| Formula | System | Theory | Remark | ¹⁷O NMR quadrupolar coupling parameter C_Q [MHz] |
|---|---|---|---|---|
| InGaZnO4 in a low-density amorphous state at 5.24 g/cm³ | O atom (bonded to 2 In and 1 Ga; 1.94 Å from the defect) at an O vacancy (charge +2; the missing O was bonded to 1 In and 2 Ga; nearest metals Ga at 1.9 Å, Ga at 2.0 Å, In at 2.6 Å, In at 3.0 Å and Zn at 3.5 Å) | LAK on r2SCAN geometries | such values missed their lab check; a learned potential made the glass | 5.05 |